Simulation summary

Be4AlAsSe4 (I-4) by perturbation theory for the dielectric response (r²SCAN) → ε∞ (polaron model input) 6.27
wurtzite MgSe (P63mc) by perturbation theory for the dielectric response (r²SCAN) → ε∞ (polaron model input) 4.24
Ba2BeP2 (Ibam) by perturbation theory for the dielectric response (r²SCAN) → ε∞ (polaron model input) 8.44
Bi2I5Cl (P1) by perturbation theory for the dielectric response (r²SCAN) → ε∞ (polaron model input) 5.61
KScSeS (R-3m) by perturbation theory for the dielectric response (r²SCAN) → ε∞ (polaron model input) 5.53
rhombohedral CsGeCl3 (R3m) by perturbation theory for the dielectric response (r²SCAN) → ε∞ (polaron model input) 3.91
Sr2MgP2 (Cmc21) by perturbation theory for the dielectric response (r²SCAN) → ε∞ (polaron model input) 6.88
MgSe2 (Pnnm) by perturbation theory for the dielectric response (r²SCAN) → ε∞ (polaron model input) 6.37
2H-CdI2 (P-3m1) by perturbation theory for the dielectric response (r²SCAN) → ε∞ (polaron model input) 4.85
FrGeCl3 (Cmc21) by perturbation theory for the dielectric response (r²SCAN) → ε∞ (polaron model input) 3.86
tetragonal PbTiO3 (P4mm) by perturbation theory for the dielectric response (r²SCAN) → ε∞ (polaron model input) 6.37
CsYTe2 (R-3m) by perturbation theory for the dielectric response (r²SCAN) → ε∞ (polaron model input) 5.81
BaZr2SnO6 (R3m) by perturbation theory for the dielectric response (r²SCAN) → ε∞ (polaron model input) 4.90